Task: estimate the r2SCAN+rVV10 result for the etch step (*Si)GeH2Cl → *SiCl + GeH2(g) (GeH2 leaving) on H-terminated Si(111) with one H per top-layer Si atom (1.15 nm² cell).
Answer: product-state length of the new Si-Cl bond 2.09 angstrom

Task: estimate the r2SCAN+rVV10 result for the etch step (*O)2SiF2 + Cl2(g) → (*O)SiClF2 + *OCl (Cl2 breaking the Si-O back bond) on hydroxylated (0001) surface of α-quartz SiO2 with 9.7 geminal Si-OH groups per nm² (1.44 nm² cell) (remark: a ligand bridges two atoms, which the equation doesn't show).
Answer: final-state length of the newly formed Si–Cl bond 2.11 angstrom and final-state length of the newly formed O–Cl bond 1.68 angstrom